formula  system  functional  remark  mean electron affinity χ of the two faces, referenced to the bulk conduction band minimum [eV]
freestanding (010)-oriented ZrO2 thin film 4 cation layers thick, cut from the ferroelectric orthorhombic Pca2_1 phase  without surface passivation, polar axis along [001]  r2SCAN+rVV10  not checked against measurements; the k-mesh can miss a band edge  3.25
substrate-free Hf0.5Zr0.5O2 film 8 cation layers thick, cut parallel to the (100) plane of the tetragonal P42/nmc crystal  planes indexed in a 3.6 × 3.6 × 5.2 Å lattice, alternating hafnium and zirconium planes, 2 F replacing oxygen at each of 1 site(s) per 37 Å² per face  one-shot HSE06 on r2SCAN+rVV10 orbitals and geometries  not checked against measurements; it may have no barrier to the lower form; only metastable; the k-mesh can miss a band edge  3.06